According to DFT (r2SCAN), diffusion of the Al self-interstitial along the coincidence interface of Al3Sc(111) with Ta-terminated WC-type TaN(0001) (1:4 coincidence cell, rotation angle 0°, TaN strained by -1.6% and -1.6%) (remark: this method missed its lab check; an idealized interface) has an activation energy for migration along [10-1] of 0.35 eV, an activation energy for migration along [-12-1] of 0.35 eV, a lowest activation energy for migration along the boundary minus that in the bulk of 0.28 eV and a migration barrier in the easiest direction minus the bulk's, plus the segregation energy of -0.77 eV.

According to DFT (r2SCAN), W migration by the vacancy mechanism in Ru (P63/mmc) (on Ru's site, paired with a vacancy of Ru) (remark: not checked against measurements) has a migration energy for three-dimensional diffusion of 2.34 eV, an energy of the highest solute–vacancy exchange transition state above the lowest-energy solute–vacancy pair of 1.81 eV and an Eb(solute–vacancy), with Eb > 0 for attraction of 0.01 eV.

At the PBEsol on r2SCAN geometries level, W diffusing interstitially in Ta2AlC (P63/mmc) (remark: not checked against measurements) shows a migration barrier within the (001) plane of 1.00 eV, an upper bound on the barrier to 3D long-range migration, Em of 8.87 eV and a formation energy of the highest transition state for W migration, referenced to bulk W of 4.22 eV.

At the DFT (PBEsol) level, O diffusing interstitially in carbon (Fd-3m) (path: the lowest for long-range travel, charge 0) shows an activation energy for migration of 2.88 eV.

At the optB86b-vdW on r2SCAN geometries level, Sn diffusing by the vacancy mechanism in TiAlN2 (I41/amd) (alloy with ordered site occupancy, diffusing atom at a N lattice site, forming a pair with a missing N atom) (remark: not checked against measurements; activation energies built on it missed their lab check) shows an Em along [010] of 3.57 eV, an upper bound on the barrier to 3D long-range migration, Em of 3.57 eV and an energy of the highest solute–vacancy exchange transition state above the lowest-energy solute–vacancy pair of 2.13 eV.

At the DFT (PBEsol) level, Al–Ti vacancy pair in titanium trialuminide (I4/mmm) (D0₂₂ phase) (remark: the same calculation in r2SCAN missed its lab check on diffusion in compounds) shows a migration barrier in the basal plane of 1.33 eV and a basal-plane diffusion activation energy Q, E_f + Em, stoichiometric composition at 300 °C of 4.81 eV.

According to DFT (r2SCAN), vacancy-mediated N diffusion on the Si sublattice in 4H-silicon carbide (path: the lowest for long-range travel within one plane, charge -2) (remark: not checked against measurements) has an activation energy for migration of 5.85 eV and a volume of migration, defined as +∂Em/∂p of 7.9 Å3.

At the r2SCAN+rVV10 level, diffusion of the Al vacancy in bulk NiAl (remark: the same calculation in r2SCAN missed its lab check) shows a diffusion barrier of 2.06 eV.

At the RPBE level, a vacancy on the Rh sublattice at the Rh/Si-terminated (100) facet of RhSi (B20) (unreconstructed surface, lowest-energy termination) (remark: the same calculation in r2SCAN missed its lab check on pure metals' adatoms) shows a barrier height for defect migration along the faster of two perpendicular surface axes of 1.93 eV, an activation energy of diffusion, formation plus migration (along the faster of two perpendicular surface axes, stoichiometric crystal at 300 °C) of 2.94 eV, an activation barrier for surface hopping along the slower of two axes at right angles of 1.96 eV and an activation energy of diffusion, formation plus migration (along the slower of two perpendicular surface axes, stoichiometric crystal at 300 °C) of 2.98 eV.

At the RPBE level, the Si adatom on Si-terminated W5Si3-type W5Si3(100) (unreconstructed surface, lowest-energy termination) (remark: the same calculation in r2SCAN missed its lab check on pure metals' adatoms; may include the magnetism of the slab's underside; uses lower magnetic states in which it wasn't relaxed) shows an Em (∥ [001]) of 0.70 eV and an E_f + Em, diffusion ∥ [001], stoichiometric, 300 °C of 1.31 eV.

According to RPBE on r2SCAN geometries, Al diffusing by the vacancy mechanism in Nb4N3 (I4/mmm) (replacing niobium, with a niobium-site vacancy as its partner) (remark: not checked against measurements; activation energies built on it missed their lab check) has a migration barrier within the (001) plane of 3.29 eV, an upper bound on the barrier to 3D long-range migration, Em of 3.91 eV and an energy of the highest solute–vacancy exchange transition state above the lowest-energy solute–vacancy pair of 1.63 eV.

According to DFT (r2SCAN), Ru diffusing by the vacancy mechanism in zirconium (P63/mmc) (replacing zirconium, with a zirconium-site vacancy as its partner) (remark: not checked against measurements) has a migration barrier within the (001) plane of 0.90 eV, an energy of the highest solute–vacancy exchange transition state above the lowest-energy solute–vacancy pair of 0.90 eV and an Eb(solute–vacancy), with Eb > 0 for attraction of 0.25 eV.

According to RPBE on r2SCAN geometries, Cu diffusing by the vacancy mechanism in vanadium aluminum carbide (P63/mmc) (replacing aluminum, with an aluminum-site vacancy as its partner) (remark: not checked against measurements; activation energies built on it missed their lab check) has a migration barrier within the (001) plane of 0.78 eV and an energy of the highest solute–vacancy exchange transition state above the lowest-energy solute–vacancy pair of 0.73 eV.

At the DFT (PBEsol) level, Al self-adatom on fcc Al(100) (ideal bulk-truncated surface) (remark: the same calculation in r2SCAN missed its lab check) shows a hopping barrier of 0.28 eV and an activation energy of diffusion, formation plus migration of 0.79 eV.

According to DFT (r2SCAN), Au diffusing interstitially in beta-silicon nitride (path: the lowest for long-range travel along one line, charge +1) (remark: not checked against measurements) has an activation energy for migration of 0.22 eV, a volume of migration, defined as +∂Em/∂p of 0.1 Å3, a strain derivative of the migration barrier for biaxial strain in the (001) plane (tensile positive) of -17 meV/% and a strain sensitivity of the diffusion (migration) barrier, ∂Em/∂ε, uniaxial stress along [100], tension positive of -5 meV/%.

According to DFT (r2SCAN), W diffusing interstitially in cobalt disilicide (Fm-3m) (remark: not checked against measurements) has a migration energy for three-dimensional diffusion of 3.15 eV and a formation energy of the highest transition state for W migration, referenced to bulk W of 3.97 eV.